Calculated properties

- trigonal LiNbO₃, (112̄0) surface, 10.3 Å thick layer: r²SCAN+rVV10 surface energy 1.40 J/m2
- LiGaO₂ (I4₁/amd), (001) surface, 6.4 Å thick layer: r2SCAN (remark: doubtful: it includes the strain energy of another functional's geometry) surface energy 1.25 J/m2
- KAuS (Cmcm), (100) surface, 12.5 Å thick layer: PBEsol surface energy 0.20 J/m2
- L12 LaPb₃, (111) surface, 11.5 Å thick layer: PBE surface energy 0.47 J/m2
- ordered Cd₀.₅Hg₀.₅Te (P3m1), (112̄0) surface, 11.5 Å thick layer: rSCAN (remark: doubtful: it includes the strain energy of another functional's geometry) surface energy 0.17 J/m2
- TiNiGe2 (Pmn21), (100) surface, 7.7 Å film: PBE (remark: doubtful: it includes the strain energy of another functional's geometry) surface energy 0.99 J/m2
- ordered W₀.₅Mo₀.₅ (Cmmm), (100) surface, 6.3 Å thick layer: rev-vdW-DF2 (remark: doubtful: it includes the strain energy of another functional's geometry) surface energy 3.95 J/m2
- HfPtSi (Pnma), (001) surface, 7.6 Å film: PET-OMAD-S (machine-learned potential) surface energy 2.40 J/m2
- Ni₂CuAl (Pmm2), (110) surface, 6.2 Å thick layer: PBEsol surface energy 1.68 J/m2
- Pt₃Au₂Ag (Amm2), (010) surface, 5.5 Å thick layer: BLYP (remark: doubtful: it includes the strain energy of another functional's geometry) surface energy 0.83 J/m2
- CaMgF₄ (Cmmm), (010) surface, 10.7 Å thick layer: PBE surface energy 0.50 J/m2
- LiBiO₃ (R3̄c), (112̄0) surface, 8.2 Å thick layer: PBE surface energy 1.01 J/m2
- C49 TiSi₂, (001) surface, 3.6 Å thick layer: PBEsol surface energy 1.94 J/m2
- Cd₃Se₂S (Imm2), (100) surface, 8.6 Å thick layer: Stillinger-Weber (force field) surface energy 0.82 J/m2
- ordered LiGa₀.₅Al₀.₅O₂ (C2/m), (010) surface, 7.1 Å thick layer: MACE-MPA-0 (machine-learned potential) surface energy 1.64 J/m2
- Ga₃NPAs (Cm), (010) surface, 3.7 Å thick layer: PBEsol surface energy 0.57 J/m2
- Mg2SnS3 (P-3m1), (10-10) surface, 6.6 Å film: r²SCAN+D3(BJ) surface energy 0.67 J/m2
- MoP₂ (C2/m), (100) surface, 14.7 Å thick layer: PET-OMAD-S (machine-learned potential) surface energy 1.70 J/m2
- W₂CSi (P6̄m2), (112̄0) surface, 7.4 Å thick layer: r2SCAN surface energy 2.72 J/m2
- ordered PbTe₀.₅S₀.₅ (P4/mmm), (110) surface, 12.6 Å thick layer: r2SCAN (remark: doubtful: it includes the strain energy of another functional's geometry) surface energy 0.09 J/m2
- Ti₂ZrCN₂ (P3m1), (112̄0) surface, 4.6 Å thick layer: LDA (remark: doubtful: it includes the strain energy of another functional's geometry) surface energy 3.55 J/m2
- TiVSi₄ (P2/c), (010) surface, 16.9 Å thick layer: PBEsol (remark: doubtful: it includes the strain energy of another functional's geometry) surface energy 2.16 J/m2
- GaAl4P3As2 (Imm2), (100) surface, 7.9 Å film: revPBE (remark: doubtful: it includes the strain energy of another functional's geometry) surface energy 0.69 J/m2
- CuAu-type PtNi, (110) surface, 3.8 Å thick layer: MEAM (force field) surface energy 2.16 J/m2